Simulation summary

Within DFT-PBEsol, the neutral V(N) defect (site 3 of 3) in C₂Hf₂N₃Ti₃ (space group R3m, no. 160) (40 atoms/cell) is found to have a density of states within about 0.4 eV of the Fermi level of 0.312 states/eV per atom.
AgCuNi₄SbSn (space group I4̄m2, no. 119) was studied in DFT-PBE, where its density of states within about 0.4 eV of the Fermi level equals 0.538 states/eV per atom.
The Sb(Ge) defect (site 2 of 3) in ordered Ge₀.₈₇₅Si₀.₁₂₅ (space group R3, no. 146) (doped with 3.57% antimony) was studied in DFT (LDA), where its density of states within about 0.4 eV of the Fermi level equals 0.249 states/eV per atom.
Within DFT-PBE, AsNb₃P₂ (space group Imm2, no. 44) is found to have a density of states within about 0.4 eV of the Fermi level of 0.286 states/eV per atom.
Within DFT-r2SCAN, Fe₆PdPt (space group P4/mmm, no. 123) is found to have a density of states within about 0.4 eV of the Fermi level of 0.868 states/eV per atom, a spin polarisation near the Fermi level of -70.86 % and a largest spin moment on one atom of 2.970 μB.
N₃TaTi₂ (space group P3̄m1, no. 164) was studied in SCAN, where its density of states within about 0.4 eV of the Fermi level equals 0.409 states/eV per atom.
Sn substituting for Ti (site 2 of 2) in LiTi3S6 (space group P-3m1) (1 in 9) was studied in r2SCAN+rVV10 (remark: doubtful), where its density of states within about 0.4 eV of the Fermi level equals 0.338 states/eV per atom.
C₂SiTa (space group P6₃mc, no. 186) was studied in DFT-PBE, where its density of states within about 0.4 eV of the Fermi level equals 0.342 states/eV per atom.
Within DFT-PBEsol, Co₂Cu₃Ni (space group P3̄m1, no. 164) is found to have a density of states within about 0.4 eV of the Fermi level of 0.866 states/eV per atom, a spin polarisation near the Fermi level of -60.16 % and a largest spin moment on one atom of 1.673 μB.
Within rSCAN, Ta2NbB2 (space group P4/mbm) is found to have a density of states within about 0.4 eV of the Fermi level of 0.274 states/eV per atom.
The neutral V(Rh) defect (next to 4 Hf, 1 In, 3 Li and 6 Rh) in Hf₂InLiRh₄ (space group R3̄m, no. 166) (32 atoms/cell) was studied in DFT-r2SCAN, where its density of states within about 0.4 eV of the Fermi level equals 0.345 states/eV per atom.
The Pt(Ni) defect in Ge₂LaNi₂ (space group I4/mmm, no. 139) (1 out of 10) was studied in DFT-PBE, where its density of states within about 0.4 eV of the Fermi level equals 0.696 states/eV per atom.